Calculated properties

r²SCAN+U run on Fe2CaSrO5 in C2, No. 5, element: O finished: average binding energy of interstitial O = -0.29 eV/atom, volume expansion upon O insertion = 6.2 %, number of O atoms inserted per formula unit = 1, energy above competing phases after full O insertion = 73 meV per atom
r²SCAN+U run on BaCoSiO4 in Cc, element: O finished: average binding energy of interstitial O = -0.73 eV/atom, volume expansion upon O insertion = -3.2 %, number of O atoms inserted per formula unit = 1